Calculated properties

At the transition-state theory on optB88-vdW//r²SCAN+rVV10 level, the reaction O-H* + InMe3 → O-InMe2* + CH4 (InMe3 = trimethylindium) at a full inhibitor layer of (dimethylamino)trimethylsilane (bound by SiMe3(NMe2) + H* → SiC3H9* + C2H7N; 2.8 per nm²), less one molecule per cell, on a-SiO2 slab with 4.1 surface OH per nm² (surface cell area 1.45 nm², p = 10 Pa) (remark: not checked against measurements; one patch of a glass that a learned potential made; the slab has a lower form; with estimated vibrations) shows a log10 of the site-normalized net reaction rate in s⁻¹ at 150 °C, with competing channels neglected of -1.3, a log10 of the site-normalized net reaction rate in s⁻¹ at 250 °C, with competing channels neglected of -1.5 and a log10 of the site-normalized net reaction rate in s⁻¹ at 350 °C, with competing channels neglected of -1.5.
At the transition-state theory on rev-vdW-DF2//r²SCAN+rVV10 level, the reaction RuO4 → RuO3* + O* at a full inhibitor layer of 1,3-dimethylimidazol-2-ylidene (bound by IMe → C5H7N2* + ½ H2; 3.4 per nm²) on clean TiN(100) (surface cell area 1.78 nm², p = 10 Pa) (remark: not checked against measurements; from a constrained structure, not a true saddle; its electronic state is in doubt; other bonds change too; with estimated vibrations) shows a log10 of the site-normalized net reaction rate in s⁻¹ at 150 °C, with competing channels neglected of 4.3, a log10 of the site-normalized net reaction rate in s⁻¹ at 250 °C, with competing channels neglected of 4.3 and a log10 of the site-normalized net reaction rate in s⁻¹ at 350 °C, with competing channels neglected of 4.2.
According to transition-state theory on r²SCAN+rVV10, the reaction SiMe(NMe2)3 → SiMe(NMe2)2* + NMe2* (SiMe(NMe2)3 = tris(dimethylamino)(methyl)silane) on bare W(110) (1.13 nm² cell, gas at 10 Pa) (remark: this method missed its lab check on sticking probabilities) has a log10 of the site-normalized net reaction rate in s⁻¹ at 150 °C, with competing channels neglected of 4.3, a log10 of the site-normalized net reaction rate in s⁻¹ at 250 °C, with competing channels neglected of 4.2, a log10 of the site-normalized net reaction rate in s⁻¹ at 350 °C, with competing channels neglected of 4.2 and a log10 of the site-normalized net reaction rate in s⁻¹ at 450 °C, with competing channels neglected of 4.2.
According to transition-state theory on rev-vdW-DF2//r²SCAN+rVV10, the reaction MoCl5 → MoCl4* + Cl* at a full inhibitor layer of trichloro(propyl)silane (bound by Si(nPr)Cl3 + H* → SiC3H7Cl2* + HCl; 2.7 per nm²), less one molecule per cell, on a-Al2O3 slab with 7.2 surface OH per nm² (surface cell area 1.11 nm², p = 10 Pa) (remark: not checked against measurements; one patch of a glass that a learned potential made; the product can fall back, so it assumes a further step that takes 1 s; the slab has a lower form; with estimated vibrations) has a log10 of the site-normalized net reaction rate in s⁻¹ at 250 °C, with competing channels neglected of -10.7, a log10 of the site-normalized net reaction rate in s⁻¹ at 400 °C, with competing channels neglected of -11.4 and a log10 of the site-normalized net reaction rate in s⁻¹ at 550 °C, with competing channels neglected of -11.8.
According to transition-state theory on rev-vdW-DF2//r²SCAN+rVV10, the reaction O-H* + HfCp(NMe2)3 → O-Hf(C5H5)(NMe2)2* + HNMe2 (HfCp(NMe2)3 = (cyclopentadienyl)tris(dimethylamido)hafnium) at a full inhibitor layer of CF3COOH (bound by CF3COOH + OH* → C2O2F3* + H2O; 4.2 per nm²) on a-HfO2 slab with 6.7 surface OH per nm² (surface cell area 1.19 nm², p = 10 Pa) (remark: not checked against measurements; a surface atom is drawn up, over an unknown barrier; an unconfirmed saddle; one patch of a glass that a learned potential made; with estimated vibrations) has a log10 of the site-normalized net reaction rate in s⁻¹ at 150 °C, with competing channels neglected of -17.9, a log10 of the site-normalized net reaction rate in s⁻¹ at 250 °C, with competing channels neglected of -15.3 and a log10 of the site-normalized net reaction rate in s⁻¹ at 350 °C, with competing channels neglected of -13.6.
According to transition-state theory on optB88-vdW//r²SCAN+rVV10, the reaction MoO2Cl2 → MoO2Cl* + Cl* at a full inhibitor layer of methanesulfonic acid (bound by MeSO3H → CH3SO3* + ½ H2; 5.9 per nm²), less one molecule per cell, on bare Mo(110) (1.54 nm² cell, gas at 10 Pa) (remark: not checked against measurements; its electronic state is in doubt; the inhibitors move aside, over an unknown barrier; the product can fall back, so it assumes a further step that takes 1 s; the reference layer relaxed to a lower form; with estimated vibrations) has a log10 of the site-normalized net reaction rate in s⁻¹ at 250 °C, with competing channels neglected of -7.8, a log10 of the site-normalized net reaction rate in s⁻¹ at 400 °C, with competing channels neglected of -9.3 and a log10 of the site-normalized net reaction rate in s⁻¹ at 550 °C, with competing channels neglected of -10.2.
At the transition-state theory on r²SCAN+rVV10 level, the reaction [C2H3O2]* + Ru(EtCp)2 → EtCp* + [C2H3O2]Ru(EtCp) (Ru(EtCp)2 = bis(ethylcyclopentadienyl)ruthenium) at a full inhibitor layer of acetic acid (bound by AcOH + NH2* → C2H3O2* + NH3; 4.3 per nm²) on amorphous Si3N4 with 4.3 NH2 and 4.3 NH per nm² (1.16 nm² cell, gas at 10 Pa) (remark: not checked against measurements; from a constrained structure, not a true saddle; its edge-sharing tetrahedra may be unusually reactive; one patch of a glass that a learned potential made; the final products' energy is unknown; the slab has a lower form; with estimated vibrations) shows a log10 of the site-normalized net reaction rate in s⁻¹ at 150 °C, with competing channels neglected of -62.3, a log10 of the site-normalized net reaction rate in s⁻¹ at 250 °C, with competing channels neglected of -50.7 and a log10 of the site-normalized net reaction rate in s⁻¹ at 350 °C, with competing channels neglected of -42.7.
According to transition-state theory on rev-vdW-DF2//r²SCAN+rVV10, the reaction RuO4 → RuO4* (between the inhibitors) at a full inhibitor layer of butanethiol (bound by BuSH → C4H9S* + ½ H2; 5.7 per nm²) on pristine Ru(0001) (surface cell area 1.57 nm², p = 10 Pa) (remark: not checked against measurements; each molecule is taken to wait as the bound ion; from a constrained structure, not a true saddle; its electronic state is in doubt; the adsorbed precursor is ionized, so this holds only at about one per cell; the inhibitors move aside, over an unknown barrier; the top may be a constrained point on the way into the layer; with estimated vibrations) has a log10 of the site-normalized net reaction rate in s⁻¹ at 150 °C, with competing channels neglected of -7.1, a log10 of the site-normalized net reaction rate in s⁻¹ at 250 °C, with competing channels neglected of -5.6 and a log10 of the site-normalized net reaction rate in s⁻¹ at 350 °C, with competing channels neglected of -4.6.